Computed values

compound	symmetry	case	method	remark	result
TaNbCo6	P4/mmm	Cu substituting for Co (next to 8 Co and 4 Ta), 16.7% Cu	DFT-PBE	doubtful: the average over energy may be far from the value at the Fermi level itself, and can even change the other way	density of states within about 0.4 eV of the Fermi energy 0.710 states/eV per atom
Ga2NAs	P3m1	-	DFT-r2SCAN	-	density of states within about 0.4 eV of the Fermi energy 0.122 states/eV per atom
ordered Ta0.5Nb0.5C	P-3m1	antimony substitutional on niobium (SbNb), 12.5% Sb-doped	DFT-PBE	-	density of states within about 0.4 eV of the Fermi energy 0.353 states/eV per atom
ScIrAs	P31m	-	DFT-r2SCAN	-	density of states within about 0.4 eV of the Fermi energy 0.451 states/eV per atom
Hf2Zr2NbN5	R3m	Ti substituting for Zr (site 2 of 2), 16.7% Ti	DFT-PBE	-	density of states within about 0.4 eV of the Fermi energy 0.357 states/eV per atom
A15 Nb3Ge	Pm-3n	Ga substituting for Ge, 25% Ga	rSCAN	-	density of states within about 0.4 eV of the Fermi energy 1.092 states/eV per atom
C54 TiSi2	Fddd	-	DFT-r2SCAN	-	density of states within about 0.4 eV of the Fermi energy 0.339 states/eV per atom
Pd6Bi3SbSe4	Cm	-	DFT-PBE	-	density of states within about 0.4 eV of the Fermi energy 0.340 states/eV per atom; energy relative to the composition-weighted average of Pd3Bi2Se2 and Pd3Sb2Se2 in their C2/m forms -7.187 meV per atom
PdPtGeSi	Cm	-	DFT-r2SCAN	-	density of states within about 0.4 eV of the Fermi energy 0.245 states/eV per atom
MoNiCuAl	Pmmm	-	DFT-PBE	-	density of states within about 0.4 eV of the Fermi energy 0.960 states/eV per atom
Si4Ge3C	P3m1	-	DFT-r2SCAN	-	density of states within about 0.4 eV of the Fermi energy 0.102 states/eV per atom
CoIr3	Pm-3m	-	DFT-PBEsol	-	density of states within about 0.4 eV of the Fermi energy 1.410 states/eV per atom; arithmetic mean of the Voigt and Reuss shear moduli 212.7 GPa; Young's modulus (Voigt–Reuss–Hill average) 533.6 GPa; enthalpy of mixing ΔH_mix with respect to pure Fm-3m iridium and Fm-3m cobalt 36.68 meV per atom; Poisson's ratio from the Hill-averaged bulk and shear moduli 0.254; longitudinal wave velocity of the polycrystalline aggregate 5.675 km s⁻¹